Computed values

Crystal, Symmetry, Functional, Total (electronic + ionic) dielectric constant, experiment
Pb4SnTe5, R-3m, r2SCAN+rVV10, 458.5, "Pb0.8Sn0.2Te (alloy, Fm-3m): static permittivity 230 (film, 2e+17 carriers per cm³, 300 K, n-type, at 9 GHz, epitaxial layer, microwave transmission)"
Sc2Ti2O7, C2/m, PBE0, 14.7, -
pyrochlore gadolinium stannate, -, "r2SCAN, with HSE06's ε∞", 18.1, -
HfSi2O6, C2/c, r²SCAN, 8.4, -
ScInTe3, Cmc21, r2SCAN+rVV10, 15.0, -
CuBC4N4, P-43m, r²SCAN, 3.3, -
NaTlS2, Pna21, r2SCANh, 9.5, -
zinc silicate phase II, -, r2SCANh, 8.6, "Zn2SiO4 (willemite, R-3): static permittivity 6.6 (ceramic, at microwave frequency)"